Calculated properties

compound	space group	functional	remark	highest zone-center phonon [cm-1]
WRu	P4/mmm, tetragonal	PET-OMat-S (machine-learned potential)	without LO-TO splitting	199